crystal & system & functional & remark & result \\
\hline
N vacancy with added O near the interface of SiO2 on the polar faces of GaN & d = 1.3 Å into GaN, interface 1: Ga-polar GaN(0001)/SiO$_{2}$ & hybrid DFT (HSE06) & one site in one model; this method missed its lab check & defect transition level (+1/0) above E$_{V}$ of GaN 2.81 eV; defect transition level (0/-1) above E$_{V}$ of GaN 3.02 eV \\
an N vacancy near the interface of Al2O3 on GaN(0001) & 3.5 Å into the GaN from interface 2, the N face, (000-1), of GaN against Al2O3, at a site bonded to 4 Ga & DFT (r2SCAN) & one site in one model; a metastable level in HSE06; the same calculation in HSE06 missed its lab check & defect transition level (+2/+1) above E$_{V}$ of GaN 0.06 eV \\
H_i near the Si$_{3}$N$_{4}$/GaN interfaces (polar faces of GaN) & 5.4 Å into the GaN from interface 2, the N face, (000-1), of GaN against Si3N4, bonded to 1 Ga + 1 N at charge +1, bonded to 3 Ga at charge -1 & TASK & one site in one model; one charge is only metastable; the H stays a proton, with its electrons on the stack's own atoms; the same calculation in HSE06 missed its lab check & defect transition level (+1/0) above E$_{V}$ of GaN 3.17 eV \\